First-principles data

Formula & Case & Functional & Remark & Mean energy of the majority-spin Ge p level in the conduction band (above the valence band edge) [eV] & Bottom of the majority-spin Ge p level in the conduction band (above the valence band edge) [eV] & Top of the majority-spin Ge p level in the conduction band (above the valence band edge) [eV] & Filling of the majority-spin Ge p level in the conduction band [%] & Share on Ge of the majority-spin Ge p level in the conduction band [%] \\
\hline
AlN:Ge (P63mc, [Ge] = 1.3×10²¹ cm⁻³, 2.78% of Al sites) & periodic neutral impurities, r2SCAN lattice of the undoped host, spin-orbit coupling neglected & r2SCAN meta-GGA & not checked against measurements & 5.73 & 5.48 & 6.14 & 0.0 & 28 \\